Simulation summary

crystal	symmetry	case	method	remark	result
cubic Zr3Pt3Sb4	I-43d	Y atom occupying a Zr lattice site (Y(Zr))	a hydrogen-like model (on r2SCAN's band mass)	a hydrogen-like estimate	defect's acceptor level, above the valence-band top 0.01 eV; defect's deepest level, from the nearer band edge 0.01 eV
CaFe2O4-type SrY2O4	-	Mg atom occupying an Y lattice site (Mg(Y))	r2SCAN, against HSE06's band edges	-	defect's acceptor level, above the valence-band top 1.09 eV; defect's deepest level, from the nearer band edge 1.09 eV
1T-ZrS2	-	Sc atom occupying a Zr lattice site (Sc(Zr))	a hydrogen-like model (on r2SCAN+rVV10's band mass)	a hydrogen-like estimate	defect's acceptor level, above the valence-band top 0.02 eV; defect's deepest level, from the nearer band edge 0.02 eV
pyrite-type SiN2	-	Al atom occupying a Si lattice site (Al(Si))	r2SCAN, against HSE06's band edges	-	defect's acceptor level, above the valence-band top 0.37 eV; defect's deepest level, from the nearer band edge 0.37 eV
tetragonal ordered Sn0.25Ge0.5Si0.25	I-42d	Ga atom occupying a Ge lattice site (Ga(Ge))	a hydrogen-like model (on r2SCAN's band mass)	a hydrogen-like estimate	defect's acceptor level, above the valence-band top 0.01 eV; defect's deepest level, from the nearer band edge 0.01 eV
rhombohedral AlGeSe	R-3m	Zn atom occupying an Al lattice site (Zn(Al))	a hydrogen-like model (on r2SCAN+rVV10's band mass)	a hydrogen-like estimate	defect's acceptor level, above the valence-band top 0.06 eV; defect's deepest level, from the nearer band edge 0.06 eV
monoclinic Ag2Ga2Te3S	C2	Co atom occupying a Ga lattice site (Co(Ga))	r2SCAN+rVV10, against HSE06's band edges	-	defect's acceptor level, above the valence-band top 0.32 eV; defect's deepest level, from the nearer band edge 0.32 eV
rhombohedral C60 polymer (C)	-	substitutional Ge atom (Ge(C))	r2SCAN+rVV10, against HSE06's band edges	-	defect's acceptor level, above the valence-band top 1.17 eV; defect's deepest level, from the nearer band edge 0.15 eV; peak of the defect's emission 0.99 eV; defect's classical barrier to capture 1.39 eV
orthorhombic GeS	-	Cu atom occupying a Ge lattice site (Cu(Ge))	a hydrogen-like model (on r2SCAN+rVV10's band mass)	a hydrogen-like estimate	defect's acceptor level, above the valence-band top 0.05 eV
9R-BaSiO3	-	Ni atom occupying a Si lattice site (Ni(Si))	r2SCAN, against HSE06's band edges	-	defect's acceptor level, above the valence-band top 1.19 eV; defect's deepest level, from the nearer band edge 1.62 eV
tetragonal ordered Ga0.75Al0.25P	I-42m	Hg atom occupying a Ga lattice site (Hg(Ga))	r2SCAN, against HSE06's band edges	-	defect's acceptor level, above the valence-band top 0.29 eV; defect's deepest level, from the nearer band edge 0.29 eV
rhombohedral ordered Sn0.125Ge0.875Te	R3m	interstitial Co (Co(i))	r2SCAN+rVV10, against HSE06's band edges	-	defect's acceptor level, above the valence-band top 0.07 eV; defect's deepest level, from the nearer band edge 0.07 eV